ordered Sn0.5Si0.5O2 [#65], under biaxial strain of +0.5% in the (010) plane by HSE06@PBE -> calculated VBM–CBM gap 3.90 eV
ordered Mg0.5Hg0.5S [#160], -2.4% uniaxial deformation along [11-20], cell otherwise fixed by PBE+D3 -> calculated VBM–CBM gap 0.93 eV
InGaO3 [#8], -2.4% biaxial strain in (010), no Poisson relaxation by HSE06+D4 -> calculated VBM–CBM gap 3.32 eV [observed: unstrained InGaO3 (β-Ga2O3 type, C2/m): band gap = 3.3 eV (approximate)]
GaB3N2P2 [#8] by r2SCAN+rVV10 -> calculated VBM–CBM gap 0.64 eV
WPtS2Se2 [#10] by HSEsol -> calculated VBM–CBM gap 0.00 eV
MgSnO3 [Pm-3m] by GW (G₀W₀@PBE) -> calculated VBM–CBM gap 2.05 eV [observed: MgSnO3 (phase not stated): optical gap = 3.38 eV (film, direct allowed, spray-deposited from 1:1 Mg:Sn solution, annealed at 500 C, Tauc plot)]
thallium calcium bromide (TlCaBr3) [#221] by HSE06@PBE -> calculated VBM–CBM gap 4.31 eV
ordered Zr0.5Ti0.5SeTe, 2D form by HSE06 hybrid DFT -> calculated VBM–CBM gap 0.00 eV
ordered W0.5Mo0.5S0.5Te1.5 [#156], ε_[1-100] = +1%, uniaxial by DFT-LDA -> calculated VBM–CBM gap 0.24 eV
ScAl2N3 [#156], +2% biaxial strain in (0001), no Poisson relaxation by PBE0 -> calculated VBM–CBM gap 4.91 eV
ordered In0.5Al0.5N [#156], at 1.5 gigapascals by DFT (PBEsol) -> calculated VBM–CBM gap 0.96 eV [observed: In0.5Al0.5N (alloy, wurtzite, P63mc): optical gap = 2.56 eV (film, sputtered on sapphire, degenerate n-type 10^20-10^21 cm-3, Burstein-Moss shifted)]
Ga6PAs3Sb2 [Pmm2] by HSE06 hybrid DFT -> calculated VBM–CBM gap 1.25 eV
bismuth telluride (Bi2Te3) [#166], under biaxial strain of -1% in the (0001) plane by DFT-LDA -> calculated VBM–CBM gap 0.24 eV [observed: unstrained Bi2Te3 (tellurobismuthite, R-3m): band gap = 0.15 eV]
ordered Si0.375Ge0.625 [#8] by DFT (PBE) -> calculated VBM–CBM gap 0.16 eV
cubic perovskite barium titanate, ε_[001] = +4.5%, uniaxial by GW (G₀W₀@PBEsol) -> calculated VBM–CBM gap 3.00 eV [observed: unstrained BaTiO3 (Pm-3m): band gap = 3.41 eV (thermal gap from high-temperature equilibrium conductivity (above 600 C), conductivity minimum vs PO2)]
TaMo3S4Se4 [#156], under biaxial strain of +2% in the (0001) plane by rev-vdW-DF2 -> calculated VBM–CBM gap 0.00 eV
ordered Hg0.25Mg0.75S0.5Se0.5 [#156] by WC -> calculated VBM–CBM gap 1.11 eV
ordered Ti0.25Zr0.75O2 [#139] by DFT-LDA -> calculated VBM–CBM gap 1.66 eV
Li2PbMgP2O8 [#147] by HSE06@PBE -> calculated VBM–CBM gap 6.47 eV
TaW [#65], +2.4% biaxial strain in (001), no Poisson relaxation by rev-vdW-DF2 -> calculated VBM–CBM gap 0.00 eV
MgAl2ZrO6 [#155] by r2SCAN meta-GGA -> calculated VBM–CBM gap 4.39 eV
potassium fluoride (KF) [#225], +2% uniaxial deformation along [001], cell otherwise fixed by revPBE+D3(BJ) -> calculated VBM–CBM gap 6.29 eV [observed: unstrained KF (Fm-3m): band gap = 10.8 eV]
CuAu-ordered GaAs0.5Sb0.5, under biaxial strain of -2.4% in the (001) plane by DFT (PBEsol) -> calculated VBM–CBM gap 0.00 eV [observed: unstrained GaAs0.5Sb0.5 (alloy, F-43m): band gap = 0.81 eV]
ordered Zn0.5Cd0.5SnO3 [#8] by PBE0@PBE -> calculated VBM–CBM gap 3.26 eV
K3TaNb2O9 [#99] by HSE06@PBE -> calculated VBM–CBM gap 3.44 eV
ordered W0.5Mo0.5Te2 [#187] by HSE06@PBE -> calculated VBM–CBM gap 1.11 eV
CuPb2Sn2 [#37] by PBEsol+D3(BJ) -> calculated VBM–CBM gap 0.00 eV
MnRuCo2Si2 [P-3m1] by DFT-LDA -> calculated VBM–CBM gap 0.00 eV
Br2Cl3F3 [#8], +2.25% biaxial strain in (001), no Poisson relaxation by DFT-LDA (remark: doubtful: it relaxed to a cell whose proportions differ from the given one's by over 8%) -> calculated VBM–CBM gap 1.43 eV
Mg2Hg3O5 [Imm2] by TPSS -> calculated VBM–CBM gap 0.42 eV
ordered Sn0.5Ge0.5S0.25Se0.75 [#6] by revPBE -> calculated VBM–CBM gap 0.82 eV
Ti3Mo3Co7 [#160], under biaxial strain of -1.5% in the (11-20) plane by DFT (PBEsol) -> calculated VBM–CBM gap 0.00 eV